Calculated properties

Ni4Zn3Ga2 [C2/m] by r2SCAN → Ni 3d contribution to N(EF) in states per eV per Ni atom 0.45, Zn 3d contribution to N(EF) in states per eV per Zn atom 0.010, Ga 4s contribution to N(EF) in states per eV per Ga atom 0.046, Ga 4p contribution to N(EF) in states per eV per Ga atom 0.35
BiHfTe [R-3m] by r2SCAN+rVV10 → Bi 6s contribution to N(EF) in states per eV per Bi atom 0.023, Bi 6p contribution to N(EF) in states per eV per Bi atom 0.40, Hf 5d contribution to N(EF) in states per eV per Hf atom 0.72, Te 5s contribution to N(EF) in states per eV per Te atom 0.011, Te 5p contribution to N(EF) in states per eV per Te atom 0.12
K2LaPaSe4 [P2/m] by r2SCAN+rVV10 → La 5d contribution to N(EF) in states per eV per La atom 0.35, La 4f contribution to N(EF) in states per eV per La atom 0.049, Pa 6d contribution to N(EF) in states per eV per Pa atom 0.72, Pa 5f contribution to N(EF) in states per eV per Pa atom 1.30, Se 4p contribution to N(EF) in states per eV per Se atom 0.039
Ca2RhAu3Ge4 [P-4m2] by r2SCAN → Ca 3d contribution to N(EF) in states per eV per Ca atom 0.36, Rh 4d contribution to N(EF) in states per eV per Rh atom 1.22, Au 5d contribution to N(EF) in states per eV per Au atom 0.15, Ge 4s contribution to N(EF) in states per eV per Ge atom 0.077, Ge 4p contribution to N(EF) in states per eV per Ge atom 0.49
CeZn2Ga2 [I4/mmm] by r2SCAN → Ce 5d contribution to N(EF) in states per eV per Ce atom 0.62, Ce 4f contribution to N(EF) in states per eV per Ce atom 0.73, Zn 3d contribution to N(EF) in states per eV per Zn atom 0.012, Ga 4s contribution to N(EF) in states per eV per Ga atom 0.036, Ga 4p contribution to N(EF) in states per eV per Ga atom 0.24
Zr3TlIn2 [P4/mmm] by r2SCAN → Zr 4d contribution to N(EF) in states per eV per Zr atom 0.88, Tl 6s contribution to N(EF) in states per eV per Tl atom 0.039, Tl 6p contribution to N(EF) in states per eV per Tl atom 0.18, In 5s contribution to N(EF) in states per eV per In atom 0.017, In 5p contribution to N(EF) in states per eV per In atom 0.17
ZrNb3Rh6 [P21/m] by r2SCAN → Zr 4d contribution to N(EF) in states per eV per Zr atom 0.43, Nb 4d contribution to N(EF) in states per eV per Nb atom 0.83, Rh 4d contribution to N(EF) in states per eV per Rh atom 0.50
Rb8Au5Cl [I-4] by r2SCAN → Au 5d contribution to N(EF) in states per eV per Au atom 0.011, Cl 3p contribution to N(EF) in states per eV per Cl atom 0.082
Y3Ag2Ga4 [C2/m] by r2SCAN → Y 4d contribution to N(EF) in states per eV per Y atom 0.75, Ag 4d contribution to N(EF) in states per eV per Ag atom 0.060, Ga 4s contribution to N(EF) in states per eV per Ga atom 0.021, Ga 4p contribution to N(EF) in states per eV per Ga atom 0.21
La4Co2Ag [Cmcm] by r2SCAN → La 5d contribution to N(EF) in states per eV per La atom 0.79, La 4f contribution to N(EF) in states per eV per La atom 0.068, Co 3d contribution to N(EF) in states per eV per Co atom 0.47, Ag 4d contribution to N(EF) in states per eV per Ag atom 0.030
PdGa4 [P-421c] by r2SCAN → Pd 4d contribution to N(EF) in states per eV per Pd atom 0.24, Ga 4s contribution to N(EF) in states per eV per Ga atom 0.12, Ga 4p contribution to N(EF) in states per eV per Ga atom 0.22
Pd5PtCu2 [Pbam] by r2SCAN → Pd 4d contribution to N(EF) in states per eV per Pd atom 1.14, Pt 5d contribution to N(EF) in states per eV per Pt atom 1.28, Cu 3d contribution to N(EF) in states per eV per Cu atom 0.16
NiRhPt2 [P4/mmm] by r2SCAN → Ni 3d contribution to N(EF) in states per eV per Ni atom 1.70, Rh 4d contribution to N(EF) in states per eV per Rh atom 1.39, Pt 5d contribution to N(EF) in states per eV per Pt atom 0.65
Ho2Al [Pnma] by r2SCAN → Ho 5d contribution to N(EF) in states per eV per Ho atom 0.83, Al 3p contribution to N(EF) in states per eV per Al atom 0.33
NiCuAl [P63/mmc] by r2SCAN → Ni 3d contribution to N(EF) in states per eV per Ni atom 0.50, Cu 3d contribution to N(EF) in states per eV per Cu atom 0.11, Al 3p contribution to N(EF) in states per eV per Al atom 0.37
Y3FeIn3Ge2 [P-62m] by r2SCAN → Y 4d contribution to N(EF) in states per eV per Y atom 0.37, Fe 3d contribution to N(EF) in states per eV per Fe atom 1.19, In 5s contribution to N(EF) in states per eV per In atom 0.016, In 5p contribution to N(EF) in states per eV per In atom 0.084, Ge 4s contribution to N(EF) in states per eV per Ge atom 0.003, Ge 4p contribution to N(EF) in states per eV per Ge atom 0.051